Calculations on wurtzite AlN with Fe on 25% of the cation sites (stress-free, one quasi-random Al36Fe12N48 cell) with r²SCAN (remark: the same calculation in r2SCAN+rVV10 missed its lab check; an electronic state is unsure) yield a thickness-mode electromechanical coupling coefficient kt² of 4.9 %.

Calculations on wurtzite GaN with Zn on 8.33% of the cation sites and Hf on 8.33% of the cation sites ((0001) film at +2% biaxial strain, one quasi-random Ga40Zn4Hf4N48 cell) with r²SCAN+rVV10 (remark: not checked against measurements) yield a thickness-mode electromechanical coupling coefficient kt² of 6.1 %.